Simulation summary

| compound | system | theory | remark | result |
|---|---|---|---|---|
| otherwise H-passivated Si(001)-2×1 surface | reaction GaCl3(g) → GaCl2* + Cl* (dissociative adsorption) at neighbouring atoms of two dimers in one row (bare Si and bare Si), 2.36 nm² surface cell | HSE06-D3(BJ)//r2SCAN+rVV10 | not checked against measurements | reaction energy with the separated reactants as the zero of energy, to the product -3.16 eV |
| amorphous Si3N4 with 4.3 NH2 and 4.3 NH per nm² | reaction [C2H3O2]* + Mo(NtBu)2(NMe2)2 → NMe2* + [C2H3O2]Mo(NtBu)2(NMe2) (Mo(NtBu)2(NMe2)2 = bis(tert-butylimido)bis(dimethylamido)molybdenum) at a full inhibitor layer of acetic acid (bound by AcOH + NH2* → C2H3O2* + NH3; 4.3 per nm²), 1.16 nm² cell | r2SCAN+rVV10 | not checked against measurements; its edge-sharing tetrahedra may be unusually reactive; one patch of a glass that a learned potential made; other bonds change too; the slab has a lower form | reaction energy before product desorption, relative to the separated reactants 0.40 eV; ΔE_rxn (separated reactants → separated products) 1.24 eV |
| reaction Co(tmeda)(C2H4)Cl* → Co(tmeda)Cl* + C2H4* on Al/Co-terminated CoAl(110) | tmeda: tetramethylethylenediamine | RPBE//rev-vdW-DF2 | this method puts whole depositions too far uphill; a pose with a barely broken bond is lower | reaction energy E_rxn, non-interacting separate adsorbates -0.82 eV |
| AlCl* + * → Al* + Cl* on Co(0001), with * a surface site | - | rev-vdW-DF2 | this method puts whole depositions too far uphill | reaction energy E_rxn, non-interacting separate adsorbates 0.43 eV |
| the reaction CCC* → C2* + C* on Si-terminated TaSi2(10-12) | - | RPBE//rev-vdW-DF2 | not checked against measurements; the surface itself rearranges | reaction energy E_rxn, non-interacting separate adsorbates 0.88 eV |
| elementary step HfHCl* → HfCl* + H* at the Hf/N-terminated (100) surface of HfN | - | rev-vdW-DF2 | this method puts whole depositions too far uphill; the program warned about an electronic state | reaction energy E_rxn, non-interacting separate adsorbates 1.03 eV |
| CH₃OH* → CH₂OH* + H* on Ru(101̄1) | - | RPBE//rev-vdW-DF2 | not checked against measurements | reaction energy E_rxn, non-interacting separate adsorbates -0.10 eV |
| elementary step CHNH₂* → CHNH* + H* at the Co/Si-terminated (100) surface of CoSi | - | r2SCAN+rVV10//rev-vdW-DF2 | not checked against measurements; the slab's lower magnetic state isn't used | reaction energy E_rxn, non-interacting separate adsorbates 0.31 eV |